FrYTe2 [P6_3/mmc], constrained to the FrScTe2 lattice; MS1; calculated band gap: 1.37 eV
Au4Pb4Bi3Sb [P-43m]; r2SCAN meta-GGA; calculated band gap: 0.00 eV
NbVInC [P-3m1]; r2SCAN+D3(BJ); calculated band gap: 0.00 eV
KBrF2 [P6_3/mmc]; M08-SO; calculated band gap: 7.18 eV
MgCN2 [R-3m]; DD-r2SCANH; calculated band gap: 6.47 eV
Na3CuCl4 [I-42m]; SOGGA11-X; calculated band gap: 5.47 eV
CaAg2GeS4 [I222], under uniaxial strain of +1.5% in the [100] direction, other dimensions fixed; HSE06 hybrid DFT; calculated band gap: 1.29 eV
BaPdAlSi2 [I-4m2]; HSE06 hybrid DFT; calculated band gap: 0.00 eV
ordered Rb0.5Li0.5Cl [P4/nmm], under uniaxial strain of +2.4% in the [001] direction, other dimensions fixed; HSE06 hybrid DFT; calculated band gap: 5.97 eV
ordered Ta3ZnAl0.5In1.5 [I4mm]; optB88-vdW; calculated band gap: 0.00 eV
ScTiNi2 [P4/mmm]; PBEsol+DMFT; calculated band gap: 0.00 eV
HgAlSeI [P3m1], on the lattice of HgAlTeI; DD-RSH-CAM; calculated band gap: 2.17 eV